[r2SCAN] Sn₂Cd₃Se₂Te₃ (R3m): mean atomic volume = 27.6 Å³/atom
[rVV10] ZrSe2I2 (C2/m): mean atomic volume = 32.9 Å³/atom